First-principles data

TaVGe (Fmmm) / DFT-PBEsol / formation energy: -0.22 eV per atom
ScAlTa<sub>2</sub>O<sub>8</sub> (Imm2) / vdW-DF-cx (remark: doubtful: it includes the strain energy of another functional's geometry) / formation energy: -3.18 eV per atom
Ga<sub>2</sub>S<sub>2</sub>Te (Cc) / DFT-PBEsol / formation energy: -0.52 eV per atom
NiCo<sub>2</sub>Sn<sub>2</sub> (P-6m2) / DFT-HSE06 (remark: not the ground state; doubtful) / formation energy: -0.15 eV per atom